crystal; symmetry; case; functional; remark; result; observed
osmium tetroxide (OsO4); I-42m, tetragonal; -; rVV10; without LO-TO splitting; highest zone-center phonon frequency 965 cm-1; -
LaLuCN2O2; P3m1, trigonal; -; mBEEF; -; volume 14.9 Å³/atom; -
RuAu5; Cmmm, orthorhombic; -; DFT-HSE06; "doubtful: the cell isn't fully relaxed; without LO-TO splitting"; highest zone-center phonon frequency 161 cm-1; -
K2GaO2F; P-3m1, trigonal; -; DFT-r2SCAN; -; calculated smallest direct gap 4.158 eV; -
CuIn3Sb2S2; P-4m2, tetragonal; -; DFT-r2SCAN; -; volume 27.7 Å³/atom; -
magnesium tetraphosphide (MgP4); P21/c, monoclinic; -; PBEsol+D3; -; formation energy -0.33 eV/atom; -
MoPt2Co; P4/mmm; -; DFT-HSE06; -; formation energy -0.43 eV/atom; -
MoSi2-type Au2Al; I4/mmm; -; DFT-r2SCAN; -; formation energy -0.32 eV/atom; Au2Al (phase not stated): formation enthalpy = -25 kcal/mol, or -0.361 eV/atom (298 K)
La2Al2SeS3; Pm; -; PET-OMat-S (machine-learned potential); -; "shear modulus (Hill average) 36.64 GPa; Young's modulus (Hill average) 90.16 GPa; highest zone-centre vibration of the computed cell 368.9 cm⁻¹; Poisson's ratio (Hill average) 0.230; longitudinal speed of sound in a polycrystal 4.720 km/s; transverse speed of sound in a polycrystal 2.794 km/s"; -
TiSiO4; I-4; +1% biaxial strain in the (001) plane; DFT-HSE06; -; calculated smallest direct gap 6.033 eV; -
ZnCd2HgS3Se; Pm, monoclinic; -; HSE12s; -; "shear modulus (Hill average) 20.77 GPa; Young's modulus (Hill average) 55.91 GPa; highest zone-centre vibration of the computed cell 296.7 cm⁻¹; Poisson's ratio (Hill average) 0.346; longitudinal speed of sound in a polycrystal 3.985 km/s; transverse speed of sound in a polycrystal 1.934 km/s"; -
AgIn2AsSe2; I-4m2, tetragonal; -; DFT (LDA); -; volume 26.6 Å³/atom; -